At the SOGGA level, a Nb substitutional on Pt in Sn3PtS7Te in R3m (1-in-4 replacement) (remark: doubtful: it includes the strain energy of another functional's geometry) shows a substitution energy E_sub of -1.15 eV.
At the DFT (PBEsol) level, a neutral Te-site vacancy (site 3 of 3) in Pb4Cd2Se3Te3 in Cm (36-atom supercell) shows a calculated widest DOS gap near the Fermi level EF of 0.213 eV and a calculated occupied-unoccupied gap of 0.213 eV.
At the r2SCAN meta-GGA level, CaAgBi in P6_3mc shows a V/N of 26.6 A^3/atom.
According to r2SCAN meta-GGA, a Ge substitutional on Ga (site 1 of 3) in Sr2Ir3AuGa4 in C222 (1-in-12 replacement) has a substitution energy E_sub of 0.06 eV.
According to r2SCAN+D3(BJ), a sheet of Mg2Al2Se3Te2 in P-3m1 (2 ML) has an electron affinity of 3.06 eV.
According to r2SCAN meta-GGA, the (100) surface of VWAsP in Pmn21 (9.8 Å film) has a vacuum work function of 4.53 eV.
At the vdW-DF-C09 level, the (100) face of BaAg2SnS2Se2 in C2 (thickness t = 4.1 Å) (remark: doubtful: it includes the strain energy of another functional's geometry) shows an E_surf of 0.50 J m-2.
At the r2SCAN meta-GGA level, the (010) face of AgInSeTe in Cc (thickness t = 13.3 Å) shows a calculated bandgap of 1.15 eV.
At the BLYP level, a Ga substitutional on Al in ZrNiCuAl in F-43m (1-in-8 replacement) shows a D(E) averaged from about 0.4 eV below to about 0.4 eV above EF of 0.471 states/eV per atom.
At the DFT (PBEsol) level, the (001) face of Sr5Ca2 in C2/c (thickness t = 10.6 Å) shows an E_surf of 0.50 J m-2.
According to DFT-LDA, a Pb substitutional on In in InAl2As3 in Cc (1-in-8 replacement) (remark: doubtful: it includes the strain energy of another functional's geometry) has a substitution energy E_sub of 1.34 eV.
According to r2SCAN meta-GGA, an As substitutional on O (site 1 of 3) in Mg3V2O8 in Cmce (1-in-16 replacement) has an a of 6.438 Å, a length of lattice vector b of 11.71 Å, a c-axis length of 8.344 Å, an average distance from the impurity site to its closest neighbour of 2.275 Å and a relative change in volume per atom of 9.825 %.
According to r2SCAN meta-GGA, a Ca substitutional on Ba (site 2 of 2) in Ba3Sc2BiO9 in P-3m1 (1-in-6 replacement) has a D(E) averaged from about 0.4 eV below to about 0.4 eV above EF of 0.603 states/eV per atom.
According to DFT (PBEsol), the (100) face of TiS in I4_1md (thickness t = 11.2 Å) has an electron affinity of 4.41 eV.
According to r2SCAN meta-GGA, a (110) film of Zr3Fe2Rh (film thickness ~9 Å, {110}-oriented with respect to the parent cubic axes) (remark: doubtful) has a vacuum work function of 4.06 eV.
At the DFT (PBEsol) level, the (100) face of YFe2Ge2 in I4/mmm (thickness t = 7.9 Å) shows a magnetic moment of 0.56 μB/atom.
According to r2SCAN meta-GGA, Zn substituting for Mg (site 1 of 3) in Mg3Cd3S4Te2 in Cm (1 in 9) has a calculated widest DOS gap near the Fermi level EF of 1.211 eV and a calculated occupied-unoccupied gap of 1.211 eV.
According to DFT-LDA, a neutral As-on-Ga antisite (site 6 of 6) in InGa6As6Sb in Cm (42-atom cell, from the pure elements) (remark: doubtful: it includes the strain energy of another functional's geometry) has an energy of formation of 1.76 eV.
According to HISS, the (001) surface of AgAl in Fd-3m (10.0 Å film) has a calculated bandgap of 0.00 eV.
According to HSEsol, a neutral Fe-on-Ti antisite in Ti3FeAl3Si2 in P31m (27-atom cell) (remark: doubtful) has a net spin magnetic moment per cell of 2.493 μ_B.
At the vdW-DF2 level, VFe5Pd2 in I4/mmm (remark: doubtful) shows a magnetic moment of 1.29 μB/atom.
At the r2SCAN+rVV10 level, Nb substituting for Si (site 1 of 2) in two-layer pseudowollastonite (CaSiO3) in C2/c (1 in 6) shows a substitution energy E_sub of 3.14 eV.
At the HSE06 hybrid DFT level, the (110) face of SrSiAs2 in I-42d (thickness t = 7.5 Å) shows an E_surf of 0.53 J m-2.
At the PET-OMat-S (machine-learned potential) level, Mg4SnSe5 in Imm2 shows a V/N of 29.0 A^3/atom.
At the r2SCAN meta-GGA level, neutral interstitial Zn in Zr4ZnGa in I422 (24-atom supercell, elemental reference states) shows an energy of formation of 1.96 eV.
According to r2SCAN+SOC, a neutral Hf vacancy (14-fold site) in Hf2Pd2Cu2InGa in P-4m2 (32-atom cell, from the pure elements) (remark: doubtful: it includes the strain energy of another functional's geometry) has an energy of formation of 1.53 eV.
At the PBEsol+SOC level, Gd substituting for U in Cs2UBr6 in Fm-3m (1 in 4) (remark: doubtful) shows a net spin magnetic moment per cell of 10.88 μ_B, a maximum spin magnetic moment on a single atom of 6.728 μ_B and a maximum absolute local orbital moment of 2.442 μ_B.
At the HISS level, Mg4ZnSn3 in P4/mmm shows a D(E) averaged from about 0.2 eV below to about 0.2 eV above EF of 0.323 states/eV per atom.
According to r2SCAN meta-GGA, the (001) face of In2BiTe in Cmcm (thickness t = 12.3 Å) has a nearest-neighbor distance averaged over all atoms of 2.949 Å, a slab thickness between the outermost nuclei of 10.14 Å and a separation of the closest pair of atoms of 2.883 Å.
At the r2SCAN meta-GGA level, the (111) face of Sc2Ir6B in Fm-3m (thickness t = 9.2 Å) shows an E_surf of 2.59 J m-2.
At the DFT-LDA level, the (001) surface of Sr2Ag in Pnma (11.1 Å film) (remark: doubtful: it includes the strain energy of another functional's geometry) shows an E_surf of 0.53 J m-2.
According to DFT (PBEsol), the (101) face of CrCuAl in P4/nmm (thickness t = 8.3 Å) has a D(E) averaged from about 0.2 eV below to about 0.2 eV above EF of 0.607 states/eV per atom.